{"compound": "Pt4NiGa", "space_group": "#65", "system": "(0 1 0)-oriented surface, 11.1 Å thick film", "method": "LDA (VWN)", "electronic density of states near the Fermi level (within about 0.2 eV) [states/eV per atom]": 1.089, "degree of spin polarisation around EF [%]": -16.90, "largest atomic spin magnetic moment [μ_B]": 0.479}
{"compound": "YPd7", "space_group": "Fm-3m", "method": "AM05", "remark": "doubtful", "electronic density of states near the Fermi level (within about 0.4 eV) [states/eV per atom]": 1.107}
{"compound": "Mn2FeSn", "space_group": "#63", "method": "PBEsol", "enthalpy of formation [eV atom⁻¹]": 0.1}
{"compound": "PdPt2NiGe2", "space_group": "#156", "system": "(11-20)-oriented surface, 4.0 Å thick film", "method": "PBEsol+DMFT", "largest paramagnetic-state d-shell local moment at long times [μ_B]": 0.239, "maximum instantaneous local moment of a d shell [μ_B]": 1.009, "quasi-particle mass in units of the bare band mass": 1.304}
{"compound": "Ba4PtAg2", "space_group": "#12", "system": "(1 1 0)-oriented surface, 4.5 Å thick film", "method": "r2SCAN", "surface energy per unit area [J/m²]": 0.5}
{"compound": "TaNbNi2Si2", "space_group": "#31", "method": "HSE06", "enthalpy of formation [eV atom⁻¹]": -0.8}
{"compound": "SrCaCr2O8", "space_group": "#119", "system": "neutral vacant O site (site 2 of 2), 36-atom supercell, elemental reference states", "method": "r2SCAN", "energy of formation [eV]": 4.0}
{"compound": "Ca2CuO3", "space_group": "#71", "system": "(1 0 0)-oriented surface, 8.1 Å thick film", "method": "HSEsol", "electronic density of states near the Fermi level (within about 0.2 eV) [states/eV per atom]": 0.200}
{"compound": "beta-Nb2C", "space_group": "#162", "system": "B replacing C (site 1 of 2), x_B = 8.33%", "method": "r2SCAN", "electronic density of states near the Fermi level (within about 0.4 eV) [states/eV per atom]": 0.473}
{"compound": "BeZn3S2Se2", "space_group": "#160", "system": "(11-20)-oriented surface, 5.7 Å thick film", "method": "PBEsol", "CBM depth below vacuum [eV]": 3.9}
{"compound": "Co2ZrGe2", "space_group": "I4/mmm", "system": "(100) surface, 5.7 Å film", "method": "PBEsol", "electronic density of states near the Fermi level (within about 0.2 eV) [states/eV per atom]": 1.038}
{"compound": "InGa3", "space_group": "I4/mmm", "system": "(100) surface, 4.1 Å film", "method": "PBEsol", "surface energy per unit area [J/m²]": 0.7}